DFT results

PET-MAD-S 1.6 (machine-learned potential) predicts that AlBN₂ (P3m1) (+1% biaxial strain in the (0001) plane) has a volume per atom of 8.3 Å3/atom. PBE gives TaNbO₅ (Pmm2) (-1% biaxial strain in the (100) plane) a volume per atom of 14.0 Å3/atom.